## NbW2Mo2 [Fmm2, #42], +0.75% biaxial strain in the (001) plane
GGA-PBEsol results
longest W bond length in the first coordination shell: 3.212 Å
strain perpendicular to the (001) plane: -0.677 %

## TaWN2 [Pmm2], -0.75% biaxial strain in the (001) plane
r2SCAN meta-GGA results
longest W bond length in the first coordination shell: 2.200 Å
strain perpendicular to the (001) plane: 0.466 %

## TiW6 [Fmmm, #69], +1.2% biaxial strain in the (001) plane
GGA-PBEsol results
longest W bond length in the first coordination shell: 2.768 Å
strain perpendicular to the (001) plane: -1.001 %

## WMoSe4 [Pmma, #51], +1% biaxial strain in the (100) plane
PBE+D3(BJ) results
longest W bond length in the first coordination shell: 2.540 Å
strain perpendicular to the (100) plane: -0.384 %

## TiTaWSi6 [P2, #3], +1.5% uniaxial strain along [001]
r2SCAN meta-GGA results
longest W bond length in the first coordination shell: 2.795 Å
average lateral strain: -0.201 %

## Ta2WS6 [Cm, #8], +2.25% biaxial strain in the (001) plane
PBE+D3(BJ) results
longest W bond length in the first coordination shell: 2.436 Å
strain perpendicular to the (001) plane: -0.697 %

## WPdSi [Pnma, #62], -1% biaxial strain in the (001) plane
GGA-PBE results
longest W bond length in the first coordination shell: 3.341 Å
strain perpendicular to the (001) plane: 1.095 %

## TaW2 [Fmmm, #69], -2.4% uniaxial strain along [001]
GGA-PBEsol results
longest W bond length in the first coordination shell: 2.796 Å
average lateral strain: 0.844 %